Simulation summary

Calculations on In5Ga3Te8 (C2) with LDA yield a formation energy of -0.2 eV/atom.

With SevenNet-0 (machine-learned potential), we obtain for a substitutional phosphorus impurity at the tellurium site (P(Te)) (next to 3 Pd) in PdPtTe2 (R3m) (1-in-14 replacement) (remark: doubtful: it includes the strain energy of another functional's geometry) a substitution energy of 0.5 eV.

Experimentally, SnS2 (P-3m1) has an electron affinity of 4.16 eV (single crystal, 300 K, slight surface contamination, possible band bending, XPS and IPES). With PBE+D3(BJ), we obtain for a 2D sheet of 2H-SnS2 (P-3m1) (1-layer) an electron affinity of 5.2 eV.

Calculations on a substitutional manganese impurity at the titanium site (Mn(Ti)) in TiVSi4 (C2) (1-in-6 replacement) with r2SCAN yield a density of states within about 0.4 eV of the Fermi level of 0.395 states/eV per atom, a spin polarisation near the Fermi level of -4.66 %, a net spin moment of the cell of 2.743 μB and a largest spin moment on one atom of 2.628 μB.